Computed values

With PBE, we obtain for Cs$_2$F$_6$FeNa [Fm$\bar{3}$m] a largest local magnetic moment (spin contribution) of 4.181 μB.